PET-OMat-S (machine-learned potential) run on AlInSb₂ [I-42d, tetragonal] finished: heat of formation = -0.12 eV/atom
DFT (PBE) run on MoWTe₄, substitutional P impurity at the Te site (site 2 of 4) in a sheet, 12.5% P (remark: doubtful) finished: electronic density of states near the Fermi level (within about 0.4 eV) = 0.326 states/eV per atom
revTPSS run on SnZrS₄ [P2/m, monoclinic], 2D sheet, 1 layer finished: IP = 6.60 eV
GLLB-SC run on oldhamite (CaS), (001) facet, 8.5 Å film finished: theoretical direct band gap = 4.891 eV; vs measured: bulk CaS (Fm-3m): smallest direct gap = 5.3 eV
PBE+D4 run on ZnCu₅S₄Te₂ [P3m1, trigonal], substitutional P impurity at the S site (site 3 of 4), 8.33% P finished: electronic density of states near the Fermi level (within about 0.4 eV) = 0.410 states/eV per atom
hybrid DFT (HSE06) run on HfZrS4 [C2/m], sheet, 1 layer finished: EA = 5.02 eV
DFT (PBEsol) run on TaScGe₂Te₂ [P4mm, tetragonal], substitutional Si impurity at the Ge site, 1 in 8 finished: electronic density of states near the Fermi level (within about 0.4 eV) = 0.320 states/eV per atom
DFT-LDA run on ZnMgO₂ (010) [Cm, monoclinic], 8.2 Å film (remark: doubtful: it includes the strain energy of another functional's geometry) finished: surface formation energy = 1.45 J/m²
r2SCAN+D3(BJ) run on AgInTe₂ (100) [P-42₁m, tetragonal], 11.0 Å film finished: IP = 5.32 eV
DFT (r2SCAN) run on ZnSiPAs (010) [Cc, monoclinic], 7.7 Å film finished: IP = 5.54 eV
PBE+D3(BJ) run on AgZn₃ [Imm2, orthorhombic] (remark: doubtful: it includes the strain energy of another functional's geometry) finished: mixing enthalpy (reference states: Zn and Ag, both in space group P63/mmc) = -44.59 meV per atom
DFT (PBEsol) run on InBiAsSb [R3m, rhombohedral], neutral Bi antisite on the As site, 28-atom cell finished: electronic density of states near the Fermi level (within about 0.4 eV) = 0.539 states/eV per atom
DFT (PBE) run on Au (110) [Fm-3m, cubic], 7.2 Å film (remark: doubtful: it includes the strain energy of another functional's geometry) finished: surface formation energy = 0.85 J/m²; vs measured: Au (Fm-3m): mean surface energy = 1.4 J/m² (solid-vapor)
r2SCAN+rVV10 run on B₂O₃ [R-3c, rhombohedral], 2D sheet, 3 layers finished: EA = 1.92 eV
DFT (PBEsol) run on rock-salt TiN [Fm-3m], (001) surface, 10.5 Å film finished: mean nearest-neighbor separation = 2.059 Å, slab thickness between the outermost nuclei = 8.530 Å, shortest nearest-neighbor distance = 1.990 Å
DFT (PBEsol) run on ZnSiO₃ [R32, rhombohedral], neutral Zn vacancy, 40-atom cell (remark: doubtful: the moment doesn't fit the electron count, so bands are partly filled on this k-mesh) finished: theoretical widest gap in the density of states around E_F = 3.245 eV, theoretical HOMO-LUMO gap = 0.000 eV
PET-OMat-S (machine-learned potential) run on TaSiC₂ [R3m, rhombohedral] finished: elastic modulus C44 = 54.25 GPa
HSE06@PBE run on CaLi₂GeO₄ (100) [I-42m, tetragonal], 12.8 Å film finished: EA = 3.06 eV
DFT-LDA run on LaYO3 [P21/m], (010) surface, 5.7 Å film finished: theoretical energy gap = 2.54 eV
DFT (PBEsol) run on Ga₃In₂P₅ (11-20) [R3m, rhombohedral], 5.9 Å film finished: mean nearest-neighbor separation = 2.391 Å, slab thickness between the outermost nuclei = 4.694 Å, shortest nearest-neighbor distance = 2.315 Å
DFT (PBEsol) run on LaSiGeTaO₈ (100) [I-4m2, tetragonal], 10.4 Å film finished: theoretical energy gap = 2.59 eV
PET-OMAD-S (machine-learned potential) run on NbScSi₂ (010) [Pmc2₁, orthorhombic], 15.6 Å film finished: surface formation energy = 1.92 J/m²
DFT-LDA run on zinc blende BiIn (remark: doubtful) finished: electronic density of states near the Fermi level (within about 0.2 eV) = 0.073 states/eV per atom
DFT-LDA run on SnSi2Ge3 [P3m1], B substituting for Si (site 2 of 2), 1 in 8 finished: electronic density of states near the Fermi level (within about 0.4 eV) = 0.096 states/eV per atom
MS2 run on L12 AuCu3 [Pm-3m] finished: electronic density of states near the Fermi level (within about 0.2 eV) = 0.274 states/eV per atom
optB88-vdW run on MoTiPdS₆ [Cm, monoclinic], substitutional Sb impurity at the S site (site 1 of 6), 1 in 30 finished: electronic density of states near the Fermi level (within about 0.4 eV) = 0.300 states/eV per atom
GFN1-xTB (tight binding) run on Si5C [P-6m2], neutral Si vacancy (site 4 of 5), 36-atom cell finished: electronic density of states near the Fermi level (within about 0.4 eV) = 0.173 states/eV per atom
vdW-DF-cx run on Sn₃SiGe₄ [Cm, monoclinic], substitutional In impurity at the Sn site (site 1 of 3), 1 in 12 (remark: doubtful: it includes the strain energy of another functional's geometry) finished: substitutional energy = 0.35 eV
DFT (PBEsol) run on ZnCd₂MgS₄ [P3m1, trigonal], neutral S vacancy (next to 1 Cd and 3 Mg), 32-atom cell finished: mean outward NN displacement Δr around the defect = -0.240 Å, max. displacement of host atoms = 0.792 Å
DFT (PBE) run on zinc-blende CdTe [F-43m], (110) surface, 11.5 Å film finished: EA = 3.67 eV; vs measured: CdTe (F-43m): electron affinity = 4.28 eV (p-type)
DFT (PBE) run on MnP₂O₆ [P-31m, trigonal] finished: maximum local spin moment = 4.901 μ_B
DFT (PBE) run on Pd, film with its surfaces parallel to the (001) planes, about 10 Å thick, with Cu for the outermost Pd finished: work function Φ = 4.14 eV